First-principles data

Formula & Space group & Theory & E_f [eV/atom] \\
\hline
AlVO4 & No. 35 & r²SCAN & -2.81 \\
TlSrAl3O6 & P-43m & r²SCAN & -2.90 \\
Sc3SiN2 & No. 194 & r²SCAN & -1.65 \\
Ta5W2Mo2B2 & No. 65 & r²SCAN & -0.40 \\
TaMoO4 & P2/c & r²SCAN+U & -2.73 \\
MgZr4N6 & No. 12 & HSE06 & -1.59 \\
Pb2GaSbO6 & No. 146 & r²SCAN & -1.61 \\
PtGe2O6 & No. 136 & r²SCAN & -1.41 \\
Sc2HfTaRu4 & No. 123 & PBEsol & -0.65 \\
Ti3B4C & P63/mmc & r²SCAN & -1.07 \\
TiTa5Re4 & No. 123 & r²SCAN & -0.46 \\
PtSiS3 & No. 12 & r²SCAN+rVV10 & -0.62 \\